Q: What does r2SCAN+rVV10 give for the band of the W-F stretch of F bonded to W (one mode per cell) at the reacting site after the step WF5* → WF4* + F* (earlier: WF6 dissociates at its bond to F) on bare Mo(110) (1.1 nm² cell) (remark: such values missed their lab check in r2SCAN+rVV10; other bonds also changed, which the equation doesn't show; the product may have lower forms)?
A: The vibrational frequency in the harmonic approximation is 663 cm⁻¹.

Q: What does r2SCAN+rVV10 give for the band of the rock of CH3 bonded to Si (mixed with the antisymmetric Si-C stretch of CH3 bonded to Si; the lower in wavenumber of 2 such; one mode per cell) at the reacting site after the step O-H* + SiMe3(OEt) → O-SiMe2(OEt)* + CH4 on amorphous SiO2 with 4.1 OH per nm² (1.5 nm² cell) (remark: such values missed their lab check in r2SCAN+rVV10; one small patch, and a learned potential made the glass; the product may have lower forms)?
A: The vibrational frequency in the harmonic approximation is 685 cm⁻¹ and the harmonic frequency with H replaced by D is 546 cm⁻¹.

Task: estimate the r2SCAN+rVV10 result for a gain peak (mostly the rock of CH3 bonded to N) in the infrared difference spectrum (after less before, reacting groups only, field normal to the surface, 20 cm-1 line width) of the step N-H* + Hf(NMe2)4 → N-Hf(NMe2)3* + HNMe2 on β-Si3N4(10-10) with surface densities of 4.5 nm⁻² for NH2 and 4.5 nm⁻² for NH (1.3 nm² surface cell) (remark: such values missed their lab check in r2SCAN+rVV10; the product may have lower forms).
Answer: vibrational frequency in the harmonic approximation 1277 cm⁻¹

Task: estimate the r2SCAN meta-GGA result for a N interstitial in wurtzite AlN (P6_3mc) (charge -3, Cs symmetry, further mode above the host's phonon bands: the only one, largest on an N with 4 Al as neighbours).
Answer: vibrational frequency in the harmonic approximation 1056 cm⁻¹

Task: estimate the r2SCAN+rVV10 result for the band of the twist of SiH2 bonded to Ge and Si (mixed with the rock of SiH3 bonded to Si; one mode per cell) at the reacting site after the step Si2H6(g) → Si2H5* + H* (at two bonded surface atoms (bare Si and bare Ge)) on otherwise hydrogen-terminated Si(110) surface (1.3 nm² surface cell) (remark: the product may have lower forms).
Answer: vibrational frequency in the harmonic approximation 702 cm⁻¹ and harmonic frequency with H replaced by D 509 cm⁻¹

Q: What does r2SCAN+rVV10 give for the band of the torsion of OH bonded to Hf (mixed with the Hf-O stretch of OH bonded to Hf; motion of the slab's own bonds; 2 modes per cell) at the reacting site before the step O-H* + MoF6 → O-MoF5* + HF on HfO2(-111) (monoclinic, hydroxylated, terminal OH 2.3/nm², bridging OH 2.3/nm²) (1.3 nm² surface cell) (remark: such values missed their lab check in r2SCAN+rVV10; other bonds also changed, which the equation doesn't show; less sure, as it couples to atoms that were held)?
A: The intensity-weighted centroid of the harmonic frequencies is 535 cm⁻¹ and the harmonic frequency with H replaced by D is 453 cm⁻¹.

Task: estimate the DFT (PBEsol) result for the band of the symmetric C-H stretch of CH3 bonded to Si (one mode per cell) at the reacting site after the step SiHMe3 → SiMe3* + H* on pristine Ru(0001) (1.0 nm² surface cell) (remark: such values missed their lab check in r2SCAN+rVV10; the product may have lower forms).
Answer: vibrational frequency in the harmonic approximation 2939 cm⁻¹